Calculated properties

| Crystal | System | Functional | Remark | Result |
|---|---|---|---|---|
| AlN with dual cation substitution by Sr (4.17%) and Ti (4.17%) in the layered-hexagonal (h-BN-type) phase, layers held planar | zero external stress, random alloy modelled by one Al44Sr2Ti2N48 SQS | r2SCAN+rVV10 | - | CN_eff(Al) 4.5; mean bond length of aluminum atoms 1.952 angstrom; CN_eff(Sr) 5.0; mean bond length of strontium atoms 2.292 angstrom; CN_eff(Ti) 4.7; mean bond length of titanium atoms 1.996 angstrom |
| ZB GaAs | substitutional Cu on the Ga site paired with substitutional N on the As site, ground-state configuration in each charge state | DFT-r2SCAN | the spin is unsure | (-/0) defect level above the top of the valence band 0.09 eV; d(E_T − E_V)/dp, 0/-1 level -1 meV/GPa; pressure coefficient of the (0/-1) transition level relative to the conduction band, as depth below the CBM 111 meV/GPa |
| zircon-type ZrSiO4 | substitutional La on the Zr site paired with substitutional N on the O site, charge +1, spin 1/2, about C1 symmetry, nucleus: O with 1 N at 1.37 Å, 1 Si at 1.75 Å and 1 Zr at 2.28 Å, 1.37 Å from the atom with the most spin | r2SCAN on HSE06 geometries | a lower, rearranged state exists | ¹⁷O C_Q -12.1 MHz; local spin population from Voronoi analysis 0.144 electrons |
| amorphous Al2O3 film with TaN(001) top and bottom electrodes and 4.8 × 10¹⁴ cm⁻² of extra oxygen | added F atom (bonded to 1 Al at 1.71 Å and 1 Ta at 2.18 Å with an angle of 141°; 2.0 Å into the amorphous Al2O3 from the electrode's outer plane) at interstitial F (2.0 Å into the amorphous Al2O3 from the electrode's outer plane) in a stack | DFT-r2SCAN | one small model of the interface; the stack has a lower, rebuilt form | q_Bader(F) in the ground state -0.87 e; number of extra electrons on the core-ionised atom in bands within approximately 1 eV of the Fermi level 0.00 |
| acid ionization [WO2(C2H3O2)(OH)(H2O)2](aq) ⇌ H⁺(aq) + [WO2(C2H3O2)(OH)2(H2O)]⁻(aq) | ligand, in any protonation state: acetate | r2SCAN-D4/SMD//B3LYP-D4 with no outer waters and a literature proton hydration energy | the same calculation in ωB97M-V/SMD missed its lab check; the method's mean absolute error on like measurements is 4.0 log units | −log₁₀ K_a (T = 25 °C) 0.4 |
| reaction Ir(EtCp)(cod)* + O* → Ir(cyclo[CCH2CH2CHCHCH2CH2CH])(EtCp)* + OH* on Ir(111) precovered with 5.0 O per nm² | 1.61 nm² cell, cod: 1,5-cyclooctadiene | RPBE//rev-vdW-DF2 | a lower path, on which other bonds change too, may exist; only an estimate, as no saddle converged; the clean surface's cell may differ in width | ΔE_a,app (covered − clean), with gas-phase reference states 0.44 eV |
| non-crystalline In–Ga–Zn oxide with [In]:[Ga]:[Zn] = 1:3:2 | Ga atom (bonded to 5 O; 3.72 Å from the defect) at an O vacancy (charge 0; the missing O was bonded to 2 Ga and 2 Zn; nearest metals Zn at 1.5 Å, Ga at 1.5 Å, Zn at 2.3 Å, Ga at 2.3 Å and Ga at 3.5 Å) | LAK on r2SCAN geometries | such values missed their lab check; a learned potential made the glass | ⁷¹Ga QCC (C_Q) -16.7 MHz |
| clean Pt(111) surface | C atom (in CO; bonded to O, and to 3 Pt of the surface) of the adsorbed product of the step CCTBA → CO* + C11H10Co2O5* (CCTBA dissociates at its Co-C bond), coverage 0.94 × 10¹⁴ cm⁻² | PBEsol ΔSCF on r2SCAN+rVV10 geometries | its lab check passed, but had no case like this; the program warned about the relaxation's electronic state; the product may have lower forms | BE(C 1s) relative to the Fermi edge with single-line experimental calibration 285.87 eV |